Calculated properties

| Compound | Symmetry | System | Theory | Ionization potential (IP) [eV] |
|---|---|---|---|---|
| Mo3RbTe3(0001) slab | P63/m | 4.6 Å thick film | DFT-PBE | 4.47 |
| α-gallium oxide(0001) slab | - | 9.0 Å thick film | HSE06@PBE | 8.23 |
| GaRbF4(100) slab | I-4m2 | 7.4 Å thick film | HSE06@PBE | 10.50 |
| Sb2Te3 (antimony telluride) | R-3m | 2D form, 3-layer stack | r2SCAN+D3(BJ) | 4.58 |